Calculated properties

| Formula | Theory | Remark | Energy relative to the fluorite phase [meV/atom] |
|---|---|---|---|
| baddeleyite-type hafnium dioxide | PW91 | doubtful: it includes the strain energy of another functional's geometry | -79.77 |
| polar orthorhombic zirconium oxide | DFT (PBE) | - | -47.73 |